In experiments on BeSe (zincblende, F-43m), the smallest direct gap is 5.5 eV (direct gap at zone centre). wurtzite BeSe was studied in hybrid DFT (HSE06), where its calculated minimum direct band gap equals 4.993 eV.
Within r2SCAN+SOC, Ru1 Ta3 [P4/mmm] is found to have an average DOS within approximately ±0.4 eV of the Fermi level of 0.497 states/eV per atom.
Ag2 Cs1 K1 O4 [C2] was studied in MACE-MPA-0 (machine-learned potential), where its E_form equals -0.79 eV/atom.
Within DFT (PBEsol), Cd1 Mg3 S3 Se1 [R3m] is found to have a harmonic average of the effective mass of holes over crystal directions of 0.496 mₑ, a Voigt–Reuss–Hill shear modulus of 17.07 GPa, a Hill Young's modulus EH of 46.45 GPa, a second-order elastic constant C11 of 84.83 GPa and a second-order elastic constant C12 of 44.14 GPa.